| Crystal | Symmetry | Case | Functional | Remark | Conduction band minimum below the vacuum level [eV] |
|---|---|---|---|---|---|
| Pb2FeBiO6 | C2/m | (010) face, 11.3 Å film | r2SCAN | not the ground state | 4.8 |
| orthorhombic antiperovskite Ba3GeO | - | (001) face, 11.2 Å film | PBEsol | - | 1.7 |
| Co2TeO3Cl2 | - | two-dimensional crystal | r2SCAN | - | 5.9 |
| In4AlP4As | I-4m2 | (100) surface, 8.3 Å film | HSE03 | - | 3.9 |
| MoReS2Te2 | Imm2 | (110) face, 10.0 Å film | LDA | - | 4.7 |
| Zr2TiGeO8 | Imm2 | (100) surface, 9.9 Å film | HSE06 | - | 4.6 |
| RbSbF3Br | P-1 | (010) face, 20.4 Å film | HSE06 | - | 1.7 |
| anticotunnite lithium oxide | - | (010) face, 6.2 Å film | HSE12s | - | 1.0 |
| MgNiO3 | R-3 | (0001) face, 18.0 Å film | LDA | doubtful: the cell may not be fully relaxed | 6.5 |
| Sb2SeTe2 | C2/m | two-dimensional crystal, 1 layer | SCAN+rVV10 | - | 4.5 |
| RbGdO2 | R-3m | (11-20) surface, 3.5 Å film | HSE06 | - | 1.1 |
| Ru2CuO6 | P42/mnm | (100) surface, 9.0 Å film | HSE06 | doubtful | 6.6 |
| MgCd3S2Se2 | R3m | (11-20) face, 4.2 Å film | HSE03 | - | 3.5 |
| lanthanum tantalate | I41/a | (001) face, 11.5 Å film | HSE06 | - | 2.1 |
| Ag2CdSiSSe3 | Cm | (010) face, 8.2 Å film | LDA | - | 4.7 |
| SrCaSn | F-43m | (110) surface, 8.2 Å film | WC | - | 3.2 |
| TlInSe | - | film, in (100) orientation,, about 11 Å thick (on the ordered crystal's own axes), with K for the outermost Tl | HSE06 | - | 1.7 |
| Pb4GeTe5 | I4 | (110) surface, 14.2 Å film | AM05 | - | 3.2 |
| potassium manganese fluoride | P21/m | (100) face, 8.8 Å film | LDA+U | not the ground state | 2.4 |
| β-Ge3N4 | P63/m | (0001) surface, 7.7 Å film | HSE06 | - | 4.5 |
| In2Sb4Se4Te5 | - | two-dimensional crystal | WC | doubtful | 4.8 |
| TiSn4Se10 | C2/m | two-dimensional crystal, 2 layers | r2SCAN | - | 5.7 |
| Mo2S3Te | Pmc21 | two-dimensional crystal, 2 layers | sX-LDA | doubtful | 5.7 |
| HfVO4 | P21/c | (001) face, 14.6 Å film | HSE06 | - | 4.2 |